formula	space group	case	functional	remark	result
pristine (001) surface of β-Mo2N	-	ordered monolayer of the carboxylic acid C19H38O2 (R-COOH → RCOO* + ½ H2, R = octadecyl)	optB88-vdW on rev-vdW-DF2 geometries	not checked against measurements; r2SCAN+rVV10's magnetism here may be an artefact; the uncoated surface has a lower, rebuilt form; a small difference, which magnifies errors	differential reaction energy per molecule from 3.69 to 5.54 molecules/nm² (negative = favorable) -4.8 eV
the aqueous cleavage of the Si-N bond of SiCl(OH)2-NHSiH3 (a cluster model of nitride with leftover Cl) by H3PO4 with H3O⁺	-	3 further explicit waters, etchant at 1 mol/L, its parts already together, associative path	ωB97M-V/C-PCM//B3LYP-D4	this method missed its lab check; ωB97M-V's Si-N barriers are far below those from measured etch rates	activation free energy at 25 °C (largest rise from the reactants or any earlier minimum) 39.7 kJ/mol; log10(k_Eyring/s⁻¹) per bond at 25 °C with 1 mol/L pre-associated etchant 5.8
BN	F-43m	Mg on B's site next to a vacancy of N, charge +2, atom: N with 3 B at 1.50 to 1.52 Å and 1 Mg at 1.90 Å, 1.9 Å from the defect	r2SCAN ΔSCF	such values missed their lab check	N 1s core-level binding energy shift from the defect-free crystal -0.47 eV; N 1s initial-state CLS vs. defect-free bulk -0.57 eV; final-state contribution to the N 1s core-level shift relative to the perfect crystal 0.10 eV
a-In2O3	-	In atom (bonded to 5 O at 2.03 to 2.21 Å), defect-free, quenched sample 7	LAK on r2SCAN geometries	such values missed their lab check, which had only other elements; a learned potential made the glass	¹¹⁵In quadrupole coupling C_Q (eQV_zz/h) -192 MHz
bare β-Ga2O3(010)	-	surface Ga atom (bonded to 5 O; 1.6 Å below the adsorbate-free surface's top heavy atom) beside reacted SiH(NMe2)3 (split into C4H12N2Si (on Ga and O), H (on Ga) and C2H6N (on Ga)), coverage 0.73 per nm²	r2SCAN ΔSCF on r2SCAN+rVV10 geometries	its lab check passed, but had no case like this; the surface is metastable, as it has a lower form; its calibration, in a metal, may not carry over; other products may be lower	Ga 2p3/2 BE (vs. E_vac of the adsorbate-free surface, one-point calibration to experiment) 1123.09 eV
GaN (P63mc) with As on 6.25% of the N sites (2.7×10²¹ cm⁻³)	-	periodic array of neutral dopants, at the undoped r2SCAN lattice, no spin-orbit coupling	TASK on r2SCAN geometries	not checked against measurements	calculated energy gap of the pure host crystal 2.987 eV; calculated energy gap between the highest occupied and lowest unoccupied bands of the doped cell on the k-point mesh 1.764 eV
the reaction Ni(CH2CHCH2)2* → Ni(CH2CHCH2)(CH2CHCH)* + H* on Al/Ni-terminated NiAl(110) precovered with 22.4 Ni per nm²	-	0.94 nm² cell	RPBE//rev-vdW-DF2	the surface itself rearranges; the layer rearranges into a higher form than its reference, and a lower one may exist; an adsorbed state may be short-lived	intrinsic activation energy of the surface step, from the adsorbed reactant 1.32 eV
amorphous oxide with a metal composition of In:Ga:Zn = 4:1:1	-	In atom (bonded to 5 O; to 6 O without the defect; 3.64 Å from the defect) at interstitial H (charge -1; as H on metal; nearest metals In at 1.8 Å, Zn at 2.0 Å, In at 2.6 Å, Ga at 3.0 Å and Ga at 3.2 Å)	r²SCAN	such values missed their lab check, which had only other elements; a learned potential made the glass; usually not the lowest form at this charge	¹¹⁵In quadrupole coupling C_Q (eQV_zz/h) 204 MHz; asymmetry parameter of the nuclear quadrupole interaction 0.27
clean Al(111) surface	-	band of the antisymmetric Si-C stretch of CH3 bonded to Si (mixed with the rock of CH3 bonded to Si; 2 modes per cell) at the reacting site before the step SiMe3* → SiMe2* + Me* (earlier: SiMe3(NMe2) dissociates at its bond to NMe2), 1.1 nm² cell	rev-vdW-DF2	not checked against measurements	I_IR per cell (E ⊥ surface) 1.2 km/mol
NH2/NH-terminated β-Si3N4(0001) (6.0 and 6.0 nm⁻², respectively)	-	reaction N-H* + Ti(OMe)4 → N-Ti(OMe)3* + MeOH (first ligand exchange), 1.50 nm² cell	transition-state theory on rev-vdW-DF2//r2SCAN+rVV10	r2SCAN+rVV10 missed its lab check on barriers; the products lie above the transition state	log_10 k(100 °C) for barrier crossing by the adsorbed reactant (k in s⁻¹) 6.1; log_10 k(200 °C) for barrier crossing by the adsorbed reactant (k in s⁻¹) 7.6; log_10 k(300 °C) for barrier crossing by the adsorbed reactant (k in s⁻¹) 8.6; log_10 k(400 °C) for barrier crossing by the adsorbed reactant (k in s⁻¹) 9.3
bare rutile TiO2(110)	-	ligand transfer O* + COF2 → O-COF* + F*, which hands F to a top Ti atom (originally bonded to 5 O), 1.15 nm² cell	HSE06-D3(BJ)//r2SCAN+rVV10	not checked against measurements; sensitive to the slab's thickness	activation energy from the adsorbed state 1.00 eV; E_TS − E_separated reactants -0.22 eV; transition-state energy relative to the final state, E_TS − E_FS 2.15 eV
hexagonal La2O3	-	Zr_La center, charge 0, spin 1/2, about Cs symmetry, nucleus: La with 7 O at 2.37 to 2.95 Å, 3.57 Å from the atom with the most spin, mean of 2 alike	HSE	this charge is never the stable one	spin-up minus spin-down electron count in the atom's Voronoi cell 0.065 electrons; p-orbital spin population in the atom's PAW sphere 0.002 electrons; d-projected spin magnetization within the atom's PAW sphere 0.028 electrons; f-projected spin magnetization within the atom's PAW sphere 0.009 electrons
IrSi	No. 62	Hf_Si center	r²SCAN	not checked against measurements	heat of solution of hafnium (references: bulk Hf and bulk Si) 0.60 eV
Mo	Im-3m	Cl-S pair (Cl on Mo's site and S on Mo's site), 108-site supercell, 2.84 Å apart, on lattice sites 2.73 Å apart, sharing no host neighbours	RPBE on rescaled r2SCAN geometries	the same calculation in r2SCAN missed its lab check on indium's pairs in Cu and Ag	binding energy E_b (positive values indicate an attractive interaction) 0.782 eV
one chlorine atom on suspended monolayer 1H-WSe2 with a single top-side selenium vacancy	-	-	rev-vdW-DF2 on r2SCAN+rVV10 geometries	r2SCAN+rVV10 missed the one such barrier measured; bonds of the sheet break open; the atom probably desorbs more easily than it passes; partly strain, at r2SCAN+rVV10's lattice constant	E_b (from above, from the landing site) 6.62 eV; barrier for passage through the layer for an atom arriving from below, measured from where it lands 4.84 eV
reactant complex of the gas-phase protolysis Al(CH3CH(CH3)O)(CH3)2 + CH3SH → Al(CH3CH(CH3)O)(CH3S)(CH3) + CH4	-	singlet	ωB97X-D3(BJ)	-	d(H–C) for the bond formed by the reaction 3.34 angstrom; H-C MBO (bond formed on reaction) 0.00